Calculated properties

intermetallic IrNi5 (100) surface [C2/m, #12], film 15.0 angstroms in thickness by GGA-PBEsol -> density of states within about 0.2 eV of the Fermi energy 1.683 states/eV per atom, spin polarisation of the electronic states near the Fermi level -32.88 %, largest local spin magnetic moment μ_spin 0.699 μ_B
manganese germanide (Mn2Ge) [P6_3/mmc, #194], (10-10) facet, film 14.2 angstroms in thickness by HISS -> magnetic moment per atom 2.44 μ_B/atom
Ta2BSe2 [R-3m, #166], sheet, 3-layer stack by HSE06+D3(BJ) -> calculated E_gap 0.00 eV
ReOCl4 [I4, #79], N incorporated on the O sublattice (N_O), sublattice concentration 1/5 by HISS -> calculated HOMO-LUMO gap 1.661 eV, net spin magnetisation per cell 4 μ_B, largest local spin magnetic moment μ_spin 0.458 μ_B